DFT results

Q: What does PBEsol on r2SCAN+rVV10 geometries give for rutile-type TiO<sub>2</sub> with 2 Te substituted for Ti per 8 formula units (Cm (No. 8), one SQS, σ<sub>ij</sub> = 0, ideal rutile frame with a ≤ b) (remark: not checked against measurements)?
A: The mean Born effective charge of O along a is -2.95 e, the mean Born effective charge of O along b is -2.95 e and the mean Born effective charge of O along c is -3.56 e.

Q: What does PBEsol on r2SCAN+rVV10 geometries give for RP Ca<sub>4</sub>Hf<sub>3</sub>O<sub>10</sub> (unstressed P21/c phase, ideal Ruddlesden-Popper setting with a ≤ b) (remark: not checked against measurements; the Ruddlesden-Popper cell can't hold tilts that may lower it)?
A: The mean Born effective charge of O along a is -2.62 e, the mean Born effective charge of O along b is -2.62 e and the mean Born effective charge of O along c is -2.56 e.

Q: What does PBEsol on r2SCAN+rVV10 geometries give for anatase (TiO<sub>2</sub>)_8 containing 1 substitutional Sn at Ti positions ((101)-oriented film under 0% biaxial strain, space group P-42m, axes of the ideal anatase cell) (remark: not checked against measurements)?
A: The mean Born effective charge of O along a is -3.07 e, the mean Born effective charge of O along b is -3.07 e and the mean Born effective charge of O along c is -2.71 e.

Task: estimate the PBEsol on r2SCAN+rVV10 geometries result for rutile-type TiO<sub>2</sub> with 5 Ge substituted for Ti per 8 formula units (one quasi-random cell, stress-free, space group Immm, the ideal rutile cell's axes a ≤ b) (remark: not checked against measurements).
Answer: mean Born effective charge of O along a -2.44 e, mean Born effective charge of O along b -2.44 e and mean Born effective charge of O along c -2.76 e

Task: estimate the PBEsol on r2SCAN+rVV10 geometries result for rutile TiO2 with 2 Ga for Ti and 1 O vacancy in 8 formula units (lowest arrangement found, (101) film clamped to the lattice of SnO2, space group P1, the ideal rutile cell's axes) (remark: not checked against measurements; for one orientation of the dopants).
Answer: mean Born effective charge of O along a -2.45 e, mean Born effective charge of O along b -2.58 e and mean Born effective charge of O along c -3.08 e

Task: estimate the PBEsol on r2SCAN+rVV10 geometries result for KTaO<sub>3</sub> in its perovskite form (coherently strained (001) film, biaxial ε<sub>∥</sub> = -3%, P4mm symmetry, referred to pseudocubic axes with b ≥ a) (remark: not checked against measurements; functionals give different space groups).
Answer: mean Born effective charge of O along a -3.18 e, mean Born effective charge of O along b -3.18 e and mean Born effective charge of O along c -2.57 e

Task: estimate the PBEsol on r2SCAN+rVV10 geometries result for the 16-formula-unit anatase TiO<sub>2</sub> cell containing 1 Pb_Ti and 1 oxygen vacancy (V_O) (most favorable arrangement found, cell and ions relaxed, space group Pm, axes referred to ideal anatase, a ≤ b) (remark: not checked against measurements).
Answer: mean Born effective charge of O along a -3.09 e, mean Born effective charge of O along b -3.23 e and mean Born effective charge of O along c -2.80 e

Task: estimate the PBEsol on r2SCAN+rVV10 geometries result for (Bi, F) co-doped rutile TiO<sub>2</sub> with 1 Bi replacing Ti and 1 F replacing O in 8 formula units (most stable configuration found, cell and ions fully relaxed, Cm symmetry, ideal rutile axes (a ≤ b)) (remark: not checked against measurements).
Answer: mean Born effective charge of O along a -2.80 e, mean Born effective charge of O along b -2.80 e, mean Born effective charge of O along c -3.39 e, mean Born effective charge of F along a -1.53 e, mean Born effective charge of F along b -1.53 e and mean Born effective charge of F along c -2.09 e

Q: What does PBEsol on r2SCAN+rVV10 geometries give for rutile TiO2 with 3 Zr for Ti in 8 formula units (one quasi-random cell, stress-free, space group Cm, the ideal rutile cell's axes a ≤ b) (remark: not checked against measurements)?
A: The mean Born effective charge of O along a is -2.89 e, the mean Born effective charge of O along b is -2.86 e and the mean Born effective charge of O along c is -3.51 e.

Task: estimate the PBEsol on r2SCAN+rVV10 geometries result for rutile-type TiO<sub>2</sub> with 4 Ge substituted for Ti per 8 formula units (Cm (No. 8), one SQS, σ<sub>ij</sub> = 0, ideal rutile frame with a ≤ b) (remark: not checked against measurements).
Answer: mean Born effective charge of O along a -2.56 e, mean Born effective charge of O along b -2.56 e and mean Born effective charge of O along c -2.95 e

Task: estimate the PBEsol on r2SCAN+rVV10 geometries result for anatase (TiO<sub>2</sub>)_8 containing 4 substitutional Sn at Ti positions (SG P2221, 1 SQS cell, unstressed, ideal-anatase axes a ≤ b) (remark: not checked against measurements).
Answer: mean Born effective charge of O along a -2.57 e, mean Born effective charge of O along b -2.57 e and mean Born effective charge of O along c -2.39 e

Task: estimate the PBEsol on r2SCAN+rVV10 geometries result for perovskite BaSnO3 ((110) film at -2% biaxial strain, space group Cmmm, pseudocubic axes a ≤ b) (remark: not checked against measurements; functionals give different space groups).
Answer: mean Born effective charge of O along a -2.40 e, mean Born effective charge of O along b -2.41 e and mean Born effective charge of O along c -2.39 e